* monoclinic O2Zr, Ba atom occupying a Zr lattice site: DD-RSH-CAM displacement of the Ba atom from the lattice site (charge +2) 0.65 Å